First-principles data

compound; space group; system; functional; remark; result
NiPtCo6Fe6; No. 99; -; r²SCAN; -; "density of states within about 0.4 eV of the Fermi energy 0.544 states/eV per atom; spin polarisation in the vicinity of the Fermi level -51.48 %; maximum local spin moment 3.119 Bohr magnetons"
B1 InN; -; -; GGA-PBEsol; -; "Voigt–Reuss–Hill shear modulus 106.8 GPa; Young's modulus (Voigt–Reuss–Hill average) 265.8 GPa; second-order elastic constant C11 288.6 GPa; second-order elastic constant C12 115.4 GPa; second-order elastic constant C44 122.9 GPa; Poisson's ratio (Hill) 0.244"
SnCoH3; No. 63; -; WC; doubtful: it includes the strain energy of another functional's geometry; E_f 0.14 eV per atom
CsCrP2Se7; C2; +1% uniaxial strain along [100]; HSEsol; -; computed band gap E_g 2.01 eV